Relaxed structures from a DFT study of these cases:
- a 2-atom Ti cluster on monolayer MoSe2
- a single Ti adatom on monolayer MoSe2
- a 3-atom Ti cluster on monolayer MoSe2
- a 4-atom Ti cluster on monolayer MoSe2
- a 5-atom Ti cluster on monolayer MoSe2
- a 6-atom Ti cluster on monolayer MoSe2

They can include metastable forms and reference structures, such as a clean host or a free molecule. Learned potentials proposed many of the starting structures, and made any amorphous part.

A slab (Mo16Se32Ti, net moment 4 μB), relaxed in r2SCAN+rVV10:
49
Lattice="13.2152 0 0 6.6076 11.4447 0 0 0 21.8" pbc="T T F"
Se 1.655 0.969 2.035
Se 4.965 0.956 1.981
Se 8.269 0.955 1.987
Se 11.572 0.959 2.004
Se 3.272 3.797 2.046
Se 6.597 3.81 1.992
Se 9.923 3.809 1.995
Se 13.23 3.809 2.035
Se 4.946 6.669 1.992
Se 8.255 6.673 1.988
Se 11.566 6.673 1.979
Se 14.874 6.684 1.98
Se 9.91 9.54 1.979
Se 13.223 9.542 1.977
Se 16.525 9.546 1.986
Se 6.608 9.55 1.995
Mo 6.614 0 3.641
Mo 8.258 2.862 3.644
Mo 6.603 5.72 3.649
Mo 9.912 5.723 3.645
Mo 13.226 5.76 3.642
Mo 4.956 8.582 3.644
Mo 8.26 8.583 3.645
Mo 11.566 8.585 3.631
Mo 14.87 8.589 3.64
Mo 9.948 11.435 3.643
Mo 9.915 0.002 3.651
Mo 4.968 2.831 3.658
Mo 14.842 2.846 3.719
Mo 11.554 2.852 3.674
Mo 16.499 5.749 3.657
Mo 19.81 11.441 3.674
Se 4.977 0.936 5.32
Se 11.55 0.946 5.334
Se 8.26 0.953 5.302
Se 6.617 3.812 5.307
Se 9.889 3.822 5.31
Se 4.958 6.685 5.306
Se 8.259 6.676 5.302
Se 11.555 6.695 5.297
Se 14.862 6.704 5.32
Se 6.603 9.514 5.31
Se 9.924 9.52 5.297
Se 13.218 9.539 5.293
Se 16.518 9.538 5.302
Se 1.676 0.845 5.384
Se 3.342 3.837 5.358
Se 13.135 3.89 5.383
Ti 14.804 2.824 6.895

A slab (Mo16Se32Ti, net moment 4 μB), relaxed in PBEsol:
49
Lattice="13.0708 0 0 6.5354 11.3196 0 0 0 21.5617" pbc="T T F"
Se 4.912 0.942 1.934
Se 8.177 0.941 1.941
Se 11.445 0.948 1.946
Se 6.524 3.768 1.94
Se 9.812 3.769 1.944
Se 4.891 6.595 1.94
Se 8.164 6.6 1.941
Se 11.439 6.601 1.935
Se 14.709 6.613 1.934
Se 6.536 9.443 1.944
Se 9.802 9.436 1.935
Se 13.077 9.437 1.933
Se 16.34 9.441 1.941
Se 1.64 0.969 1.992
Se 3.223 3.747 2.013
Se 13.096 3.765 1.992
Mo 9.811 0.005 3.61
Mo 13.06 0 3.625
Mo 4.916 2.796 3.614
Mo 8.166 2.83 3.599
Mo 11.431 2.82 3.625
Mo 6.528 5.655 3.606
Mo 9.803 5.66 3.603
Mo 13.087 5.693 3.605
Mo 16.316 5.689 3.614
Mo 4.9 8.487 3.599
Mo 8.169 8.49 3.603
Mo 11.441 8.492 3.593
Mo 14.704 8.494 3.605
Mo 9.839 11.317 3.605
Mo 13.074 11.317 3.605
Mo 14.671 2.81 3.698
Se 4.917 0.931 5.29
Se 8.172 0.944 5.266
Se 11.435 0.942 5.297
Se 3.338 3.814 5.347
Se 6.546 3.77 5.27
Se 9.78 3.776 5.269
Se 4.904 6.614 5.27
Se 8.167 6.602 5.265
Se 11.429 6.622 5.263
Se 14.702 6.623 5.29
Se 6.527 9.412 5.269
Se 9.815 9.417 5.263
Se 13.072 9.434 5.266
Se 16.34 9.435 5.266
Se 1.652 0.822 5.354
Se 12.975 3.849 5.353
Ti 14.644 2.794 6.753

A slab (Mo16Se32Ti, net moment 4 μB), relaxed in rev-vdW-DF2:
49
Lattice="13.2148 0 0 6.6074 11.4444 0 0 0 21.7994" pbc="T T F"
Se 1.657 0.964 2.014
Se 4.968 0.956 1.964
Se 8.269 0.954 1.975
Se 11.574 0.96 1.983
Se 3.27 3.795 2.035
Se 6.596 3.811 1.976
Se 9.915 3.811 1.978
Se 13.226 3.814 2.014
Se 4.946 6.668 1.976
Se 8.253 6.673 1.977
Se 11.563 6.676 1.963
Se 14.875 6.686 1.964
Se 6.606 9.542 1.978
Se 9.911 9.537 1.963
Se 13.221 9.54 1.963
Se 16.524 9.546 1.975
Mo 8.255 2.862 3.646
Mo 9.912 5.722 3.645
Mo 13.229 5.759 3.638
Mo 4.954 8.579 3.646
Mo 8.26 8.585 3.645
Mo 11.566 8.585 3.633
Mo 14.867 8.589 3.644
Mo 9.95 11.438 3.639
Mo 13.22 11.442 3.644
Mo 9.92 0.005 3.653
Mo 4.966 2.833 3.657
Mo 14.834 2.842 3.709
Mo 11.554 2.859 3.671
Mo 6.599 5.718 3.651
Mo 16.5 5.745 3.657
Mo 19.816 11.437 3.671
Se 4.973 0.939 5.336
Se 8.261 0.953 5.318
Se 11.564 0.955 5.347
Se 6.614 3.812 5.326
Se 9.886 3.821 5.326
Se 4.957 6.683 5.326
Se 8.259 6.676 5.317
Se 11.558 6.695 5.313
Se 14.863 6.698 5.336
Se 6.6 9.512 5.326
Se 9.925 9.523 5.313
Se 13.215 9.537 5.314
Se 16.518 9.539 5.318
Se 1.671 0.85 5.377
Se 3.351 3.842 5.414
Se 13.135 3.883 5.377
Ti 14.771 2.806 6.854

A slab (Mo16Se32Ti2, net moment 2 μB), relaxed in r2SCAN+rVV10:
50
Lattice="13.2152 0 0 6.6076 11.4447 0 0 0 21.8" pbc="T T F"
Se 1.663 0.945 2.012
Se 4.958 0.947 2.024
Se 8.245 0.945 2.018
Se 11.563 0.951 2.005
Se 3.299 3.816 1.979
Se 6.613 3.816 1.982
Se 9.911 3.812 2.002
Se 13.214 3.812 1.999
Se 4.957 6.682 1.978
Se 8.266 6.679 1.985
Se 11.563 6.683 2.002
Se 14.863 6.676 1.982
Se 6.609 9.541 1.99
Se 9.921 9.543 2.016
Se 13.208 9.545 2.017
Se 16.521 9.54 1.989
Mo 4.952 2.892 3.634
Mo 3.304 5.723 3.634
Mo 6.609 5.725 3.635
Mo 4.957 8.584 3.644
Mo 8.247 8.575 3.644
Mo 14.881 8.57 3.641
Mo 3.303 0.003 3.685
Mo 1.656 2.864 3.654
Mo 8.252 2.863 3.658
Mo 11.563 2.86 3.659
Mo 9.909 5.725 3.654
Mo 13.217 5.723 3.652
Mo 11.565 8.57 3.676
Mo 6.609 11.44 3.661
Mo 13.212 11.443 3.692
Mo 16.516 11.439 3.661
Se 1.637 0.965 5.332
Se 4.949 1.016 5.342
Se 8.274 0.962 5.334
Se 11.563 0.951 5.314
Se 3.301 3.837 5.304
Se 6.604 3.837 5.303
Se 9.909 3.817 5.311
Se 13.219 3.817 5.311
Se 4.956 6.673 5.292
Se 8.247 6.669 5.306
Se 11.565 6.654 5.33
Se 14.882 6.663 5.304
Se 6.599 9.528 5.311
Se 9.888 9.512 5.335
Se 13.246 9.5 5.337
Se 16.529 9.526 5.308
Ti 11.579 10.487 7.127
Ti 11.516 10.066 9.023

A slab (Mo16Se32Ti2), relaxed in r2SCAN+rVV10:
50
Lattice="13.2152 0 0 6.6076 11.4447 0 0 0 21.8" pbc="T T F"
Se 1.64 0.941 1.961
Se 4.955 0.93 1.962
Se 11.556 0.943 1.982
Se 8.256 0.988 2.033
Se 3.287 3.828 1.954
Se 6.604 3.826 2.047
Se 9.927 3.818 1.988
Se 13.211 3.82 1.964
Se 8.242 6.657 2.029
Se 11.564 6.681 1.981
Se 14.888 6.686 1.992
Se 6.599 9.528 1.989
Se 9.905 9.517 1.978
Se 16.532 9.54 2.006
Se 13.231 9.551 1.993
Se 4.995 6.657 2.053
Mo 4.882 2.826 3.615
Mo 11.581 2.847 3.633
Mo 14.862 2.855 3.614
Mo 13.224 5.725 3.63
Mo 8.245 8.599 3.648
Mo 11.575 8.59 3.639
Mo 6.607 11.441 3.641
Mo 9.901 11.437 3.621
Mo 6.582 0.012 3.656
Mo 9.927 0.005 3.662
Mo 8.3 2.92 3.661
Mo 3.298 5.691 3.656
Mo 6.634 5.703 3.725
Mo 9.93 5.708 3.652
Mo 4.975 8.602 3.671
Mo 14.876 8.591 3.657
Se 4.913 0.931 5.298
Se 1.651 0.954 5.281
Se 8.268 0.974 5.332
Se 11.579 0.958 5.308
Se 3.26 3.789 5.303
Se 13.233 3.811 5.28
Se 11.595 6.689 5.29
Se 14.861 6.671 5.3
Se 9.918 9.549 5.288
Se 13.214 9.543 5.307
Se 16.521 9.546 5.32
Se 6.619 9.555 5.325
Se 10.001 3.849 5.355
Se 4.931 6.685 5.365
Se 8.365 6.732 5.402
Se 6.382 3.711 5.487
Ti 8.232 3.095 6.896
Ti 6.762 5.608 6.889

A slab (Mo16Se32Ti2), relaxed in r2SCAN+rVV10:
50
Lattice="13.2152 0 0 6.6076 11.4447 0 0 0 21.8" pbc="T T F"
Se 1.658 0.933 1.977
Se 4.964 0.944 1.991
Se 8.245 0.957 2.006
Se 11.547 0.968 1.995
Se 3.317 3.803 1.961
Se 6.615 3.805 1.981
Se 13.216 3.79 1.96
Se 9.915 3.85 2.035
Se 4.96 6.681 1.963
Se 8.244 6.678 1.99
Se 11.566 6.687 2.045
Se 14.885 6.688 1.956
Se 6.607 9.542 1.981
Se 9.929 9.519 2.028
Se 16.499 9.548 1.992
Se 13.177 9.519 2.054
Mo 3.317 0.015 3.648
Mo 13.205 0.005 3.639
Mo 1.663 2.853 3.62
Mo 4.957 2.859 3.641
Mo 3.312 5.716 3.614
Mo 6.588 5.707 3.632
Mo 13.286 5.685 3.613
Mo 18.163 8.587 3.63
Mo 6.59 0.019 3.672
Mo 9.9 0.007 3.658
Mo 8.243 2.865 3.662
Mo 11.59 2.874 3.657
Mo 9.874 5.781 3.662
Mo 8.243 8.572 3.652
Mo 11.537 8.565 3.724
Mo 14.874 8.554 3.656
Se 1.645 0.966 5.289
Se 4.944 0.971 5.324
Se 8.257 0.963 5.322
Se 11.564 0.959 5.306
Se 3.305 3.816 5.281
Se 6.592 3.819 5.309
Se 9.903 3.834 5.333
Se 13.258 3.793 5.297
Se 14.909 6.65 5.299
Se 4.938 6.672 5.282
Se 6.577 9.55 5.291
Se 16.525 9.532 5.301
Se 8.169 6.71 5.353
Se 13.24 9.545 5.367
Se 9.807 9.593 5.403
Se 11.784 6.574 5.481
Ti 9.936 5.958 6.894
Ti 11.407 8.467 6.892

A slab (Mo16Se32Ti2, net moment 2 μB), relaxed in PBEsol:
50
Lattice="13.0708 0 0 6.5354 11.3196 0 0 0 21.5617" pbc="T T F"
Se 1.646 0.926 1.919
Se 4.914 0.932 1.949
Se 11.408 0.966 1.935
Se 3.291 3.76 1.906
Se 6.551 3.768 1.95
Se 13.072 3.75 1.908
Se 4.923 6.601 1.919
Se 14.725 6.614 1.908
Se 6.533 9.434 1.917
Se 16.304 9.446 1.935
Se 8.147 0.956 1.963
Se 9.8 3.837 2.013
Se 8.181 6.593 1.952
Se 11.431 6.606 2.008
Se 9.818 9.429 1.952
Se 13.014 9.403 2.013
Mo 3.274 0.009 3.609
Mo 6.521 0.012 3.639
Mo 9.786 0.01 3.611
Mo 13.057 0.014 3.577
Mo 1.652 2.824 3.57
Mo 4.902 2.83 3.604
Mo 8.151 2.836 3.639
Mo 11.466 2.846 3.611
Mo 3.282 5.647 3.57
Mo 13.147 5.616 3.58
Mo 6.531 5.65 3.609
Mo 8.173 8.489 3.579
Mo 14.705 8.457 3.612
Mo 17.953 8.495 3.577
Mo 9.78 5.737 3.667
Mo 11.357 8.472 3.667
Se 1.617 0.957 5.242
Se 3.268 3.773 5.249
Se 4.881 6.611 5.243
Se 6.507 9.449 5.223
Se 8.169 0.943 5.297
Se 11.439 0.944 5.261
Se 4.887 0.958 5.288
Se 13.121 3.734 5.264
Se 6.515 3.779 5.289
Se 9.811 3.788 5.311
Se 14.764 6.579 5.264
Se 13.062 9.419 5.311
Se 16.339 9.431 5.261
Se 8.044 6.684 5.368
Se 9.67 9.502 5.368
Se 11.75 6.423 5.511
Ti 9.869 5.946 6.772
Ti 11.22 8.288 6.773

A slab (Mo16Se32Ti2, net moment 2 μB), relaxed in rev-vdW-DF2:
50
Lattice="13.2148 0 0 6.6074 11.4444 0 0 0 21.7994" pbc="T T F"
Se 1.66 0.938 1.948
Se 3.324 3.804 1.935
Se 13.216 3.794 1.941
Se 4.973 6.676 1.949
Se 14.884 6.684 1.941
Se 6.604 9.54 1.949
Se 4.966 0.943 1.975
Se 8.239 0.967 1.99
Se 11.536 0.977 1.966
Se 6.623 3.811 1.976
Se 9.911 3.877 2.043
Se 8.267 6.669 1.984
Se 11.557 6.679 2.047
Se 9.922 9.533 1.982
Se 13.161 9.507 2.041
Se 16.486 9.549 1.966
Mo 3.311 0.01 3.644
Mo 9.894 0.01 3.649
Mo 13.2 0.015 3.619
Mo 1.67 2.854 3.61
Mo 4.955 2.862 3.64
Mo 3.318 5.71 3.61
Mo 6.602 5.71 3.646
Mo 13.292 5.677 3.626
Mo 8.265 8.581 3.62
Mo 18.151 8.589 3.618
Mo 6.592 0.015 3.672
Mo 8.239 2.868 3.674
Mo 11.593 2.876 3.653
Mo 9.882 5.802 3.706
Mo 11.48 8.57 3.706
Mo 14.869 8.55 3.651
Se 1.638 0.966 5.29
Se 4.942 0.969 5.333
Se 8.256 0.955 5.341
Se 11.563 0.955 5.311
Se 3.307 3.813 5.296
Se 6.586 3.818 5.334
Se 13.268 3.77 5.314
Se 4.937 6.682 5.291
Se 14.931 6.653 5.313
Se 16.517 9.536 5.31
Se 6.578 9.554 5.272
Se 9.915 3.829 5.362
Se 8.139 6.753 5.42
Se 13.205 9.527 5.36
Se 9.784 9.601 5.419
Se 11.88 6.492 5.584
Ti 9.977 6.022 6.846
Ti 11.339 8.38 6.846

A slab (Mo16Se32Ti3), relaxed in r2SCAN+rVV10:
51
Lattice="13.2152 0 0 6.6076 11.4447 0 0 0 21.8" pbc="T T F"
Se 14.866 6.673 1.932
Se 4.924 0.935 2.045
Se 11.599 0.938 2.047
Se 1.652 0.953 2.013
Se 8.256 0.957 2.008
Se 3.329 3.806 1.957
Se 6.609 3.81 2.008
Se 9.915 3.816 2.013
Se 13.189 3.806 1.96
Se 4.972 6.663 1.956
Se 8.264 6.716 2.046
Se 11.543 6.659 1.96
Se 6.609 9.538 2.013
Se 9.911 9.538 2.014
Se 13.218 9.564 1.956
Se 16.517 9.56 1.956
Mo 14.868 2.923 3.61
Mo 13.221 5.726 3.607
Mo 16.513 5.724 3.603
Mo 11.617 8.553 3.611
Mo 14.866 8.577 3.599
Mo 18.118 8.553 3.614
Mo 4.937 2.875 3.663
Mo 8.26 2.861 3.666
Mo 11.581 2.877 3.667
Mo 6.585 5.729 3.655
Mo 9.934 5.729 3.666
Mo 8.258 8.656 3.67
Mo 6.669 11.408 3.67
Mo 9.85 11.409 3.669
Mo 13.218 11.421 3.663
Mo 16.513 11.422 3.656
Se 4.923 0.935 5.338
Se 8.262 0.949 5.317
Se 11.593 0.929 5.336
Se 6.605 3.821 5.316
Se 9.914 3.817 5.325
Se 3.296 3.859 5.293
Se 13.225 3.859 5.291
Se 4.918 6.656 5.288
Se 8.253 6.713 5.335
Se 11.606 6.661 5.291
Se 14.869 6.679 5.261
Se 13.251 9.508 5.292
Se 16.481 9.513 5.288
Se 1.652 1.171 5.461
Se 6.421 9.43 5.464
Se 10.099 9.428 5.463
Ti 8.262 8.96 6.898
Ti 6.935 11.259 6.898
Ti 9.582 11.255 6.897

A slab (Mo16Se32Ti3), relaxed in r2SCAN+rVV10:
51
Lattice="13.2152 0 0 6.6076 11.4447 0 0 0 21.8" pbc="T T F"
Se 4.956 0.954 1.939
Se 1.637 0.937 1.959
Se 8.274 0.937 1.958
Se 11.563 0.997 2.042
Se 3.311 3.836 1.958
Se 6.6 3.836 1.958
Se 9.912 3.815 2.011
Se 13.214 3.815 2.012
Se 4.956 6.681 2.009
Se 8.297 6.655 2.042
Se 11.563 6.675 2.012
Se 14.83 6.655 2.042
Se 6.604 9.535 2.009
Se 9.89 9.533 1.959
Se 13.237 9.533 1.958
Se 16.523 9.535 2.009
Mo 3.309 0.003 3.61
Mo 6.602 0.003 3.609
Mo 1.704 2.831 3.613
Mo 8.207 2.831 3.612
Mo 4.955 2.855 3.609
Mo 11.563 8.644 3.613
Mo 0.022 0.007 3.659
Mo 9.889 0.007 3.659
Mo 11.563 2.939 3.669
Mo 3.309 5.699 3.659
Mo 6.603 5.7 3.659
Mo 9.979 5.683 3.669
Mo 13.148 5.683 3.669
Mo 4.956 8.584 3.671
Mo 8.277 8.599 3.659
Mo 14.85 8.599 3.659
Se 1.689 0.938 5.292
Se 8.222 0.938 5.292
Se 4.956 0.954 5.266
Se 11.563 0.99 5.332
Se 3.336 3.79 5.292
Se 6.575 3.791 5.292
Se 4.956 6.666 5.318
Se 8.291 6.658 5.332
Se 14.836 6.658 5.332
Se 6.616 9.542 5.318
Se 16.51 9.542 5.318
Se 9.916 9.577 5.292
Se 13.21 9.577 5.292
Se 9.725 3.707 5.462
Se 13.402 3.707 5.463
Se 11.563 6.891 5.463
Ti 11.563 3.24 6.901
Ti 10.239 5.533 6.901
Ti 12.888 5.534 6.901

A slab (Mo16Se32Ti3, net moment 4 μB), relaxed in r2SCAN+rVV10:
51
Lattice="13.2152 0 0 6.6076 11.4447 0 0 0 21.8" pbc="T T F"
Se 1.655 0.96 1.97
Se 4.958 0.973 1.995
Se 8.251 0.958 1.978
Se 11.549 0.955 1.954
Se 3.299 3.821 2.037
Se 6.584 3.815 2.027
Se 9.892 3.818 1.975
Se 13.207 3.816 1.971
Se 8.242 6.668 1.995
Se 11.573 6.67 1.975
Se 6.617 9.536 1.966
Se 9.917 9.534 1.98
Se 13.224 9.531 1.981
Se 16.512 9.534 1.981
Se 14.921 6.645 2.061
Se 4.959 6.67 2.062
Mo 9.911 0.008 3.629
Mo 13.207 0.006 3.614
Mo 8.264 2.849 3.644
Mo 14.826 2.845 3.644
Mo 11.552 2.854 3.622
Mo 9.92 5.727 3.635
Mo 13.191 5.694 3.646
Mo 8.263 8.595 3.642
Mo 11.572 8.578 3.639
Mo 18.183 8.641 3.639
Mo 9.916 11.442 3.637
Mo 13.213 11.436 3.642
Mo 4.934 2.838 3.688
Mo 3.363 5.666 3.726
Mo 6.624 5.714 3.673
Mo 14.867 8.61 3.653
Se 1.631 0.924 5.288
Se 4.955 0.918 5.317
Se 8.266 0.942 5.293
Se 11.561 0.958 5.282
Se 9.921 3.814 5.286
Se 13.167 3.794 5.303
Se 8.287 6.687 5.307
Se 11.552 6.677 5.304
Se 14.831 6.675 5.307
Se 9.918 9.536 5.294
Se 13.206 9.54 5.309
Se 6.632 9.584 5.293
Se 16.519 9.566 5.315
Se 3.212 3.687 5.39
Se 6.672 3.768 5.387
Se 5.035 6.933 5.579
Ti 4.792 4.87 6.747
Ti 16.436 7.113 7.257
Ti 3.166 5.278 8.527

A slab (Mo16Se32Ti3, net moment 4 μB), relaxed in r2SCAN+rVV10:
51
Lattice="13.2152 0 0 6.6076 11.4447 0 0 0 21.8" pbc="T T F"
Se 1.659 0.932 1.949
Se 11.553 0.949 1.937
Se 13.206 3.827 1.946
Se 4.954 1.017 2.044
Se 8.245 0.952 1.975
Se 3.317 3.809 2.042
Se 6.605 3.818 2.042
Se 9.902 3.819 1.97
Se 8.237 6.657 2.011
Se 11.569 6.679 1.983
Se 6.607 9.519 1.963
Se 9.921 9.538 1.983
Se 13.219 9.538 1.991
Se 16.502 9.526 1.976
Se 4.955 6.652 2.056
Se 14.915 6.652 2.056
Mo 9.913 0.003 3.618
Mo 13.204 -0.001 3.601
Mo 8.289 2.842 3.646
Mo 14.812 2.833 3.596
Mo 11.563 2.851 3.606
Mo 9.921 5.723 3.642
Mo 13.198 5.705 3.645
Mo 8.268 8.586 3.64
Mo 11.569 8.584 3.649
Mo 18.164 8.625 3.639
Mo 9.894 11.44 3.643
Mo 4.973 2.938 3.719
Mo 3.339 5.67 3.73
Mo 6.625 5.706 3.707
Mo 14.862 8.607 3.664
Mo 13.221 11.438 3.651
Se 1.615 0.933 5.273
Se 8.28 0.928 5.295
Se 4.951 0.955 5.305
Se 11.565 0.951 5.268
Se 9.952 3.806 5.285
Se 13.192 3.793 5.287
Se 8.295 6.693 5.319
Se 11.561 6.674 5.306
Se 14.841 6.674 5.33
Se 9.914 9.54 5.303
Se 13.201 9.547 5.321
Se 6.622 9.573 5.282
Se 16.513 9.579 5.3
Se 6.772 3.761 5.434
Se 5.006 6.841 5.394
Se 3.069 3.73 5.509
Ti 4.923 4.816 6.619
Ti 15.556 5.077 7.493
Ti 4.167 4.577 8.995

A slab (Mo16Se32Ti3), relaxed in r2SCAN+rVV10:
51
Lattice="13.2152 0 0 6.6076 11.4447 0 0 0 21.8" pbc="T T F"
Se 3.33 3.734 1.844
Se 14.81 6.739 1.844
Se 1.645 0.94 1.93
Se 4.974 0.953 1.935
Se 11.571 0.959 1.938
Se 9.92 3.819 1.938
Se 13.218 3.817 1.918
Se 11.548 6.677 1.93
Se 9.916 9.54 1.925
Se 13.224 9.553 1.935
Se 8.279 0.965 1.95
Se 6.619 3.848 1.976
Se 4.974 6.686 1.952
Se 8.231 6.679 1.988
Se 6.595 9.511 1.988
Se 16.553 9.53 1.976
Mo 16.447 5.68 3.405
Mo 3.312 0.001 3.586
Mo 6.62 0.007 3.6
Mo 9.94 0.018 3.605
Mo 13.202 0.019 3.603
Mo 1.667 2.873 3.56
Mo 4.959 2.864 3.586
Mo 8.29 2.876 3.605
Mo 11.574 2.867 3.6
Mo 9.922 5.702 3.603
Mo 13.234 5.73 3.56
Mo 8.288 8.6 3.609
Mo 11.568 8.591 3.585
Mo 14.871 8.586 3.586
Mo 6.556 5.737 3.664
Mo 4.942 8.531 3.664
Se 1.664 0.981 5.234
Se 4.957 0.954 5.242
Se 13.242 3.83 5.226
Se 3.331 3.864 5.221
Se 11.593 6.673 5.234
Se 14.924 6.676 5.221
Se 13.216 9.538 5.242
Se 8.274 0.962 5.257
Se 11.575 0.971 5.273
Se 6.594 3.801 5.303
Se 9.932 3.816 5.272
Se 8.285 6.714 5.267
Se 6.653 9.54 5.267
Se 16.5 9.533 5.303
Se 9.947 9.558 5.253
Ti 4.392 6.349 5.623
Ti 6.49 5.891 6.822
Ti 5.041 8.394 6.82
Se 4.618 6.479 8.328

A slab (Mo16Se32Ti3), relaxed in PBEsol:
51
Lattice="13.0708 0 0 6.5354 11.3196 0 0 0 21.5617" pbc="T T F"
Se 1.619 0.926 1.911
Se 4.902 0.943 1.893
Se 8.184 0.926 1.911
Se 3.276 3.794 1.911
Se 6.528 3.794 1.911
Se 9.781 9.429 1.911
Se 13.093 9.429 1.911
Se 11.437 0.985 1.993
Se 9.808 3.776 1.97
Se 13.066 3.776 1.97
Se 4.902 6.607 1.966
Se 8.205 6.582 1.993
Se 11.437 6.597 1.97
Se 14.668 6.582 1.993
Se 6.532 9.431 1.966
Se 16.342 9.431 1.966
Mo 0.02 0.011 3.619
Mo 3.273 0.003 3.57
Mo 6.53 0.003 3.57
Mo 9.783 0.011 3.619
Mo 1.686 2.8 3.571
Mo 4.902 2.823 3.57
Mo 8.117 2.8 3.572
Mo 11.437 2.893 3.636
Mo 3.268 5.637 3.619
Mo 6.535 5.637 3.619
Mo 9.858 5.628 3.636
Mo 13.016 5.628 3.636
Mo 4.902 8.49 3.631
Mo 8.189 8.502 3.619
Mo 11.437 8.55 3.571
Mo 14.685 8.502 3.619
Se 4.902 0.943 5.236
Se 1.67 0.93 5.261
Se 8.133 0.93 5.261
Se 11.437 0.972 5.307
Se 3.297 3.748 5.261
Se 6.505 3.748 5.261
Se 4.902 6.591 5.282
Se 8.194 6.589 5.307
Se 14.68 6.589 5.307
Se 6.546 9.439 5.283
Se 16.328 9.439 5.283
Se 9.81 9.471 5.261
Se 13.064 9.471 5.261
Se 9.615 3.665 5.407
Se 13.259 3.665 5.407
Se 11.437 6.82 5.407
Ti 11.437 3.192 6.843
Ti 10.116 5.479 6.842
Ti 12.757 5.479 6.843

A slab (Mo16Se32Ti3), relaxed in rev-vdW-DF2:
51
Lattice="13.2148 0 0 6.6074 11.4444 0 0 0 21.7994" pbc="T T F"
Se 1.638 0.937 1.939
Se 8.273 0.937 1.939
Se 4.955 0.954 1.922
Se 3.311 3.835 1.939
Se 6.6 3.835 1.94
Se 9.89 9.533 1.94
Se 13.236 9.533 1.939
Se 11.563 0.997 2.027
Se 9.916 3.818 2.005
Se 13.21 3.818 2.005
Se 4.955 6.68 1.993
Se 8.297 6.654 2.027
Se 11.563 6.67 2.005
Se 14.829 6.654 2.027
Se 6.604 9.535 1.993
Se 16.522 9.535 1.993
Mo 3.309 0.003 3.607
Mo 6.602 0.003 3.607
Mo 1.706 2.829 3.611
Mo 8.205 2.83 3.611
Mo 4.955 2.855 3.607
Mo 11.563 8.646 3.611
Mo 0.022 0.009 3.657
Mo 9.889 0.009 3.657
Mo 11.563 2.93 3.681
Mo 3.307 5.698 3.657
Mo 6.604 5.698 3.657
Mo 9.97 5.688 3.681
Mo 13.155 5.688 3.681
Mo 4.956 8.583 3.669
Mo 8.278 8.598 3.657
Mo 14.848 8.598 3.657
Se 1.69 0.938 5.308
Se 8.221 0.938 5.308
Se 4.955 0.954 5.28
Se 3.337 3.79 5.308
Se 6.575 3.79 5.308
Se 4.956 6.665 5.331
Se 6.617 9.542 5.331
Se 16.509 9.543 5.331
Se 9.916 9.578 5.308
Se 13.21 9.578 5.308
Se 11.563 0.98 5.352
Se 8.282 6.663 5.352
Se 14.844 6.663 5.352
Se 9.72 3.704 5.47
Se 13.406 3.704 5.47
Se 11.563 6.897 5.47
Ti 11.563 3.244 6.92
Ti 10.243 5.53 6.92
Ti 12.883 5.53 6.92

A slab (Mo16Se32Ti3, net moment 4 μB), relaxed in PBEsol:
51
Lattice="13.0708 0 0 6.5354 11.3196 0 0 0 21.5617" pbc="T T F"
Se 1.649 0.943 1.913
Se 8.162 0.927 1.899
Se 11.442 0.939 1.874
Se 9.804 3.785 1.898
Se 13.083 3.779 1.906
Se 11.436 6.604 1.92
Se 6.537 9.413 1.931
Se 9.794 9.427 1.941
Se 13.064 9.431 1.921
Se 16.344 9.412 1.908
Se 4.896 1.004 1.981
Se 3.281 3.802 2.006
Se 6.527 3.772 1.982
Se 4.907 6.574 2.048
Se 8.108 6.577 1.992
Se 14.769 6.57 2.019
Mo 13.062 0.01 3.562
Mo 8.214 2.794 3.571
Mo 11.44 2.816 3.551
Mo 14.673 2.811 3.589
Mo 13.04 5.635 3.595
Mo 9.812 5.655 3.589
Mo 8.164 8.498 3.616
Mo 11.439 8.484 3.597
Mo 14.709 8.534 3.591
Mo 17.958 8.533 3.614
Mo 9.794 11.316 3.603
Mo 13.074 11.313 3.588
Mo 16.353 11.317 3.553
Mo 4.91 2.883 3.674
Mo 3.329 5.612 3.721
Mo 6.502 5.579 3.687
Se 8.202 0.904 5.232
Se 11.434 0.946 5.225
Se 9.846 3.758 5.233
Se 1.607 0.919 5.251
Se 4.902 0.934 5.268
Se 13.027 3.751 5.252
Se 8.184 6.593 5.27
Se 11.421 6.6 5.266
Se 14.64 6.624 5.263
Se 9.811 9.431 5.269
Se 13.06 9.444 5.262
Se 6.549 9.49 5.259
Se 16.32 9.479 5.269
Se 6.737 3.636 5.367
Se 3.076 3.697 5.456
Se 4.918 6.944 5.633
Ti 4.953 4.753 6.456
Ti 16.127 6.669 7.269
Ti 2.929 4.597 7.921

A slab (Mo16Se32Ti3, net moment 4 μB), relaxed in rev-vdW-DF2:
51
Lattice="13.2148 0 0 6.6074 11.4444 0 0 0 21.7994" pbc="T T F"
Se 11.553 0.952 1.93
Se 6.616 9.533 1.947
Se 1.658 0.961 1.953
Se 4.958 0.986 1.99
Se 8.25 0.955 1.958
Se 3.306 3.83 2.027
Se 6.587 3.818 2.016
Se 9.896 3.82 1.952
Se 13.209 3.817 1.951
Se 14.919 6.646 2.045
Se 4.958 6.666 2.045
Se 8.233 6.661 1.99
Se 11.573 6.672 1.961
Se 9.915 9.535 1.969
Se 13.221 9.533 1.965
Se 16.508 9.53 1.956
Mo 3.306 0.001 3.64
Mo 9.914 0.003 3.62
Mo 13.206 0.005 3.611
Mo 8.273 2.846 3.639
Mo 14.825 2.848 3.638
Mo 11.552 2.851 3.615
Mo 9.921 5.724 3.635
Mo 13.192 5.694 3.645
Mo 8.259 8.589 3.642
Mo 11.572 8.579 3.641
Mo 18.175 8.637 3.632
Mo 13.214 11.438 3.642
Mo 4.946 2.858 3.699
Mo 3.358 5.684 3.735
Mo 6.611 5.705 3.688
Mo 14.866 8.61 3.652
Se 1.628 0.925 5.303
Se 4.955 0.926 5.336
Se 8.273 0.936 5.304
Se 11.56 0.955 5.292
Se 9.929 3.81 5.299
Se 13.163 3.791 5.317
Se 8.288 6.683 5.324
Se 11.552 6.676 5.321
Se 14.821 6.681 5.336
Se 9.915 9.535 5.311
Se 13.205 9.542 5.326
Se 6.625 9.581 5.306
Se 16.52 9.563 5.329
Se 3.189 3.698 5.417
Se 6.705 3.752 5.414
Se 5.035 6.919 5.566
Ti 4.825 4.836 6.724
Ti 16.441 7.055 7.283
Ti 3.15 5.133 8.458
